DFT results

| Formula | Space group | Method | Computed band-gap energy [eV] |
|---|---|---|---|
| Cu2HgGeTeS3 | Cm | HSE06 | 0.9 |
| LiB3N | P21/c | HSE06 | 1.4 |